| crystal | space group | theory | share of Sn s in the conduction edge [%] |
|---|---|---|---|
| SnLi2TeO6 | Pnn2, orthorhombic | r2SCAN | 13.9 |